First-principles data

compound, case, method, remark, "ΔE_removal at the most favorable site found, with any ligands drawn from the surface [eV]"
"initially bare Ru(10-10), after adsorbing 2.2 O per nm²", "removal of one surface atom as Ru(g), 0.92 nm² cell", rev-vdW-DF2//r²SCAN+rVV10, not checked against measurements; an upper bound; r2SCAN+rVV10's magnetism here may be an artefact, 8.23
"dimer-reconstructed Si(100)-(2×1) surface, each dimer atom capped by one H, after uptake of 0.8 HCl nm⁻²", "removal of one surface atom as SiH2(g), surface unit cell of 1.18 nm²", rev-vdW-DF2//r²SCAN+rVV10, "not checked against measurements; a rebuilt layer, which a real surface needn't reach; an upper bound", 4.36
"initially bare, fully dehydroxylated (siloxane-bridged) α-quartz SiO2(0001) after loss of 2.8 O/nm² and uptake of 2 F per O lost", "removal of one surface atom as SiF4(g), surface unit cell of 1.44 nm²", rev-vdW-DF2//r²SCAN+rVV10, "not checked against measurements; a rebuilt layer, which a real surface needn't reach; an upper bound", 1.31
"HF-treated ZnO(10-10) (wurtzite, bare before treatment, 6.0 molecules adsorbed per nm²)", "removal of one surface atom as ZnF2(g), surface unit cell of 1.34 nm²", r²SCAN+rVV10, "not checked against measurements; a rebuilt layer, which a real surface needn't reach; an upper bound", 3.74